Task: estimate the scalar-relativistic MP2 result for the isolated neutral Al–Os diatomic system (lowest electronic state found, spin-unrestricted) (remark: unlike r2SCAN's).
Answer: net number of unpaired spins at a separation of 1.6 Å 1

Task: estimate the scalar-relativistic r2SCAN result for the isolated neutral Li–Ca diatomic system (lowest electronic state found, spin-unrestricted) (remark: spin-contaminated, so the true ground state's may differ).
Answer: net number of unpaired spins at a separation of 2 Å 1, net number of unpaired spins at a separation of 2.2 Å 1 and net number of unpaired spins at a separation of 2.4 Å 1